First-principles data

| Crystal | System | Method | Remark | Stiffened longitudinal acoustic velocity along c [km s⁻¹] |
|---|---|---|---|---|
| wurtzite Zn0.67Mg0.33O with S on 8.33% of the anion sites | stress-free, one quasi-random Zn32Mg16O44S4 cell | DFT (LDA) | not checked against measurements | 6.82 |